CuO$_{2}$Br, film, in (11-20) orientation,, about 9 Å thick (on the ordered crystal's own axes), with Ni for the outermost Cu by PBEsol => average nearest-neighbor distance 1.932 Å, thickness between the outermost atoms 8.100 Å, substituent–host NN distance in the slab 1.807 Å
(11-20) FeCo$_{3}$Ni$_{2}$ surface (space group #156), 4.9 Å film by PBEsol => average nearest-neighbor distance 2.360 Å, extent of the slab's atomic coordinates along the surface normal 3.754 Å, minimum nearest-neighbour distance 2.341 Å
(001) Au$_{2}$Cu surface (space group #139), 5.7 Å film by r2SCAN => average nearest-neighbor distance 2.665 Å, extent of the slab's atomic coordinates along the surface normal 3.505 Å, minimum nearest-neighbour distance 2.665 Å
WCo (space group R-3m), (11-20) surface, 6.7 Å film by r2SCAN => average nearest-neighbor distance 2.475 Å, extent of the slab's atomic coordinates along the surface normal 5.126 Å, minimum nearest-neighbour distance 2.339 Å
(11-20) CoAs$_{2}$O$_{6}$ surface (space group #162), 7.2 Å film by HSE06 (remark: not the ground state) => average nearest-neighbor distance 1.784 Å, extent of the slab's atomic coordinates along the surface normal 6.747 Å, minimum nearest-neighbour distance 1.683 Å
(100) TiFe$_{2}$Co$_{5}$ surface (space group #139), 9.6 Å film by r2SCAN (remark: doubtful) => average nearest-neighbor distance 2.422 Å, extent of the slab's atomic coordinates along the surface normal 8.343 Å, minimum nearest-neighbour distance 2.319 Å
(001) Ba$_{5}$As$_{2}$ surface (space group #15), 12.9 Å film by r2SCAN => average nearest-neighbor distance 3.254 Å, extent of the slab's atomic coordinates along the surface normal 11.92 Å, minimum nearest-neighbour distance 3.168 Å
Sn$_{2}$S$_{3}$Se (space group #8), freestanding sheet, 2 layers by r²SCAN+D3(BJ) => average nearest-neighbor distance 2.592 Å, thickness between the outermost atoms 9.132 Å, average interlayer distance d 6.055 Å
(100) Y$_{2}$ScGe$_{2}$ surface (space group #127), 3.6 Å film by r2SCAN => average nearest-neighbor distance 2.764 Å, extent of the slab's atomic coordinates along the surface normal 2.383 Å, minimum nearest-neighbour distance 2.587 Å
gadolinium monosilicide, film, in (010) orientation,, about 8 Å thick, with La for the outermost Gd by PBEsol => average nearest-neighbor distance 2.682 Å, thickness between the outermost atoms 6.194 Å, substituent–host NN distance in the slab 3.030 Å
(101) Ti$_{2}$VGe$_{2}$ surface (space group #127), 9.3 Å film by r2SCAN => average nearest-neighbor distance 2.525 Å, extent of the slab's atomic coordinates along the surface normal 8.778 Å, minimum nearest-neighbour distance 2.476 Å
(100) CrFe$_{5}$Ni$_{6}$ surface (space group #12), 18.2 Å film by PBEsol (remark: doubtful) => average nearest-neighbor distance 2.432 Å, extent of the slab's atomic coordinates along the surface normal 16.12 Å, minimum nearest-neighbour distance 2.401 Å
NbW3S8 (space group Pm), sheet, 1 layer by r²SCAN+D3(BJ) => average nearest-neighbor distance 2.409 Å, thickness between the outermost atoms 3.126 Å, lattice parameter a 3.222 Å, cell length b 11.18 Å
(100) BaCuSeF surface (space group #129), 4.2 Å film by HSE06 => average nearest-neighbor distance 2.490 Å, extent of the slab's atomic coordinates along the surface normal 3.007 Å, minimum nearest-neighbour distance 2.448 Å
TaNb5Ru6 (space group Immm), (010) surface, 10.3 Å film by r2SCAN => average nearest-neighbor distance 2.601 Å, extent of the slab's atomic coordinates along the surface normal 9.776 Å, minimum nearest-neighbour distance 2.505 Å
(11-20) CoCu$_{2}$Al$_{3}$ surface (space group #156), 8.2 Å film by r2SCAN => average nearest-neighbor distance 2.432 Å, extent of the slab's atomic coordinates along the surface normal 7.002 Å, minimum nearest-neighbour distance 2.358 Å
Au$_{2}$In$_{3}$, film, in (0001) orientation,, about 13 Å thick, with Cu for the outermost In by PBEsol => average nearest-neighbor distance 2.667 Å, thickness between the outermost atoms 9.265 Å, substituent–host NN distance in the slab 2.577 Å
(100) GaAl$_{2}$N$_{3}$ surface (space group #119), 7.8 Å film by HSE06 => average nearest-neighbor distance 1.852 Å, extent of the slab's atomic coordinates along the surface normal 6.303 Å, minimum nearest-neighbour distance 1.778 Å
(11-20) CaRu$_{2}$O$_{6}$ surface (space group #162), 5.2 Å film by r2SCAN => average nearest-neighbor distance 1.866 Å, extent of the slab's atomic coordinates along the surface normal 4.339 Å, minimum nearest-neighbour distance 1.741 Å
(001) MgLa$_{2}$ surface (space group #63), 11.4 Å film by r2SCAN => average nearest-neighbor distance 3.419 Å, minimum nearest-neighbour distance 3.378 Å
(11-20) In$_{2}$Ga$_{2}$AsSb$_{3}$ surface (space group #156), 6.6 Å film by r2SCAN => average nearest-neighbor distance 2.643 Å, extent of the slab's atomic coordinates along the surface normal 5.217 Å, minimum nearest-neighbour distance 2.449 Å
(110) LaYCu$_{2}$ surface (space group #225), 9.9 Å film by r2SCAN => average nearest-neighbor distance 2.847 Å, extent of the slab's atomic coordinates along the surface normal 8.213 Å, minimum nearest-neighbour distance 2.837 Å
La2PdAs (space group Cmcm), (110) surface, 8.1 Å film by r2SCAN => average nearest-neighbor distance 2.904 Å, extent of the slab's atomic coordinates along the surface normal 7.032 Å, minimum nearest-neighbour distance 2.867 Å
Sr6MgAg, (100) film, about 9 Å thick ({110} on the underlying tetragonal axes), with Zn for the outermost Mg by PBEsol => average nearest-neighbor distance 3.493 Å, thickness between the outermost atoms 5.867 Å, substituent–host NN distance in the slab 3.195 Å
TaMn2Si (space group Fm-3m), (110) surface, 8.2 Å film by PBEsol => average nearest-neighbor distance 2.486 Å, extent of the slab's atomic coordinates along the surface normal 6.323 Å, minimum nearest-neighbour distance 2.468 Å
(010) strontium orthogermanate surface (space group #11), 14.6 Å film by r2SCAN => average nearest-neighbor distance 1.962 Å, extent of the slab's atomic coordinates along the surface normal 14.05 Å, minimum nearest-neighbour distance 1.748 Å
LiLaAg2P2 (space group P-3m1), (10-10) surface, 14.8 Å film by PBEsol => average nearest-neighbor distance 2.581 Å, extent of the slab's atomic coordinates along the surface normal 13.41 Å, minimum nearest-neighbour distance 2.405 Å
(110) Pd$_{4}$Te surface (space group #114), 3.8 Å film by r2SCAN => average nearest-neighbor distance 2.562 Å, extent of the slab's atomic coordinates along the surface normal 2.530 Å, minimum nearest-neighbour distance 2.553 Å
In3GaAl2N6 (space group C2), (100) surface, 9.9 Å film by HSE06 => average nearest-neighbor distance 1.924 Å, extent of the slab's atomic coordinates along the surface normal 8.495 Å, minimum nearest-neighbour distance 1.793 Å
Pd2Au2Bi (space group P4/mbm), (100) surface, 7.2 Å film by r2SCAN => average nearest-neighbor distance 2.689 Å, extent of the slab's atomic coordinates along the surface normal 5.453 Å, minimum nearest-neighbour distance 2.653 Å
MgRu$_{2}$Al$_{3}$, film, in (110) orientation,, about 9 Å thick (on the ordered crystal's own axes), with In for the outermost Al by PBEsol => average nearest-neighbor distance 2.582 Å, thickness between the outermost atoms 7.323 Å, substituent–host NN distance in the slab 2.648 Å
platinum monoboride, film, in (100) orientation,, about 8 Å thick, with Ni for the outermost Pt by PBEsol => average nearest-neighbor distance 1.857 Å, thickness between the outermost atoms 5.213 Å, substituent–host NN distance in the slab 1.955 Å